First-principles data

formula  symmetry  functional  result
orthorhombic Hg2IP  Pnma, orthorhombic  HSE06+D3  calculated minimum direct energy gap 2.22 eV; mass per unit volume 7.50 g/cc; ΔE vs. competing phases 26 meV atom⁻¹
tetragonal Fe3NbNi12  P4/mmm, tetragonal  r²SCAN  E_f -0.1 eV/atom